DFT results

[derived from HSE06, and from the study of self-trapping (r2SCAN+rVV10, with the carrier's self-interaction removed)] CuN₂AsF₆ (space group P2₁2₁2₁): calculated bandgap minus the depth of the self-trapped hole (STH) level = 1.73 eV